Computed values

r²SCAN run on CaYCdIn (space group F-43m) finished: density = 5.49 g/cm³, cohesive energy = 2.93 eV/atom, states at Fermi level = 0.43 per eV per atom
r²SCAN+D4 run on OH2I2Cl (space group C2/m), spin polarisation off finished: density = 3.30 g/cm³